Computed values

hydrogenated amorphous silicon-carbon alloy (a-SiC:H) with 42 at.% H (model composition Si40C44H60), reaction Si-C + NH3 → Si-NH2 + H-C of one molecule with one Si-C bond, at one 1.91 Å bond picked for a low transition state and for a low product, with the attacked Si bonded to 1 H and 3 C, and the leaving C to 1 H and 3 Si at angles of 101°, 103° and 131° to the bond
functional: transition-state theory on r2SCAN+rVV10
remark: not checked against measurements; the glass is a bond-switching model; no tunnelling or back reaction
log₁₀(k0/s⁻¹) at 25 °C, with the zero-point term absorbed into the prefactor k0: 12.7
log10 of the first-order rate constant in s⁻¹ at 400 °C for a molecule adjacent to the bond: 5.4
log10 of the number of reactions per bond per second at 400 °C when equilibrated with the gas at 1 bar: -2.8
log₁₀(k0/s⁻¹) at 400 °C, with the zero-point term absorbed into the prefactor k0: 12.6
log10 of the first-order rate constant in s⁻¹ at 900 °C for a molecule adjacent to the bond: 8.5
log10 of the number of reactions per bond per second at 900 °C when equilibrated with the gas at 1 bar: 0.8

Ca2Hg [Pnma], r2SCAN structure, axes b < a < c
functional: r²SCAN
vF (Fermi-surface average): 3.92 ×10⁵ m/s

a vacancy of W in free-standing monolayer WSSe (Janus 2H)
functional: rev-vdW-DF2
remark: not checked against measurements
formation energy for charge state q = 0, with μ_W from body-centered cubic W: 5.63 eV

nickel monosilicide [Pnma], off-center N_Si
functional: PBEsol
remark: not checked against measurements
ΔEf relative to the most stable N site (Ni-rich limit set by E_f = 0 for a native defect): 0.14 eV
ΔEf relative to the most stable N site (Si-rich limit set by E_f = 0 for a native defect): 3.94 eV
formation energy relative to the most stable N site, at the midpoint of the chemical potential range: 1.88 eV

CH4 on the (101) surface of α-cristobalite SiO2 carrying 4.9 Si–CH3 groups per nm², intact molecule, surface coverage 0.61 nm^-2
functional: rev-vdW-DF2//r2SCAN+rVV10
remark: not checked against measurements
adsorption energy, defined as E(adsorbate/surface) − E(surface) − E(free adsorbate): -0.12 eV

gaseous LaCl3(NHMe2), name: trichloro(dimethylamine)lanthanum
functional: ωB97M-V//ωB97X-D3(BJ)
La 5d character of the excess-electron orbital in the relaxed anion: 56 %
La 6s character of the excess-electron orbital in the relaxed anion: 37 %
proportion of the added electron's orbital lying outside the occupied shells of the free atoms at the optimized anion geometry: 7 %
excess-electron orbital RMS radius (optimised anion): 2.4 Å

the gas-phase abstraction MoF6 + CH3 → MoF5 + CH3F
functional: transition-state theory with Eckart tunneling on CCSD(T)//ωB97X-D3(BJ)
remark: not checked against measurements; its basis overbinds saddles with such heavy atoms, so the barrier is probably too low
log10(k∞/cm³ molecule⁻¹ s⁻¹) at 100 °C: -19.7
log10(k∞/cm³ molecule⁻¹ s⁻¹) at 200 °C: -17.9
log10(k∞/cm³ molecule⁻¹ s⁻¹) at 300 °C: -16.8
log10(k∞/cm³ molecule⁻¹ s⁻¹) at 400 °C: -15.9

SrPtSi [P2_13], relaxed using the r2SCAN functional
functional: HSE06
ρ₀λ product (constant mean free path approximation): 41.4 ×10⁻¹⁶ Ω m²

NaCl-type MgO–BeO superlattice with (111) orientation, 5/1 cation-plane stacking, zero stress, C2/m symmetry
functional: r2SCAN+rVV10
remark: not checked against measurements
mean magnesium–ligand distance: 2.083 Å
shortest nearest-neighbour bond length at Mg sites: 2.024 Å
Mg effective coordination number: 6
maximum atomic displacement of Mg relative to its ideal position: 0.55 Å
mean beryllium–ligand distance: 1.680 Å
shortest nearest-neighbour bond length at Be sites: 1.566 Å

Cu on the Al site at the Σ3 (111)[1-10] symmetric tilt grain boundary of CsCl-type RuAl, 1.62 solutes per nm² of boundary
functional: r²SCAN
nearest-neighbour Cu–Ru spacing (minimum): 2.63 Å
nearest-neighbour Cu–Al spacing (minimum): 3.12 Å
Bader charge qB of the Cu impurity: 0.08 e
change in grain boundary normal expansion with respect to the clean boundary: -0.01 Å

initially bare Cu(111), after adsorbing 4.6 S per nm², reaction H2S(g) → S(surface) + H2(g), 0.66 nm² cell
functional: RPBE//r2SCAN+rVV10
remark: r2SCAN+rVV10 missed its lab check
mean ΔE_rxn from zero up to this coverage: -0.71 eV

gas-phase reaction Ni(CH2CHCH2)2 → Ni + CH2CHCH2CH2CHCH2
functional: PBE0-D3(BJ)
remark: not checked against measurements; a ground state's spin is unsure
ΔH_298K of reaction: 266.0 kJ/mol
reaction entropy ΔS at T = 298 K and p = 1 bar: 166 J/(mol K)

[Ga(C2H6O2)(H2O)4]³⁺ dissolved in water, octahedral, singlet, ligand bound by 2 alcohol OH, protonated at coordinated alcohol O ×2; ligand, in any protonation state: ethylene glycol
functional: ωB97M-V/SMD//B3LYP-D4 with 12 explicit outer waters
net IAO charge on the outer-sphere waters: 0.95 e

a 4-atom W cluster on Si(111), with one CH3 on each top Si atom, lowest form found, unreacted with the surface
functional: rev-vdW-DF2
remark: the same calculation in r2SCAN+rVV10 missed its lab check; rests on an intact structure that is metastable against reacting with the surface
energy released per atom when isolated adatoms aggregate into the cluster (positive if exothermic): 4.04 eV
energy per metal atom referenced to the bulk phase of the metal: 4.44 eV
per-atom atomization energy of the supported cluster, to free atoms and the bare surface: 4.29 eV
energy required to break up into separate 2- and 2-atom clusters on the surface: 5.82 eV

amorphous InGaZnO4 (cooled at 270 K/ps), O atom (bonded to 2 In and 1 Ga; to 3 In and 1 Ga without the defect; 2.78 Å from the defect) at interstitial H (charge +1; as a hydroxyl; nearest metals Ga at 2.4 Å, Ga at 2.6 Å, In at 2.7 Å, In at 2.8 Å and Ga at 2.9 Å)
functional: r²SCAN
remark: such values missed their lab check; a learned potential made the glass
¹⁷O quadrupole coupling C_Q (eQV_zz/h): 3.12 MHz
electric-field-gradient (EFG) asymmetry η: 0.19

gas-phase dissociative ionization e⁻ + AlMe(OMe)2 → AlMe(OMe)⁺ + OCH3 + 2 e⁻
functional: B2GP-PLYP-D3(BJ)//ωB97X-D3(BJ)
remark: not checked against measurements
0 K thermochemical threshold energy: 11.25 eV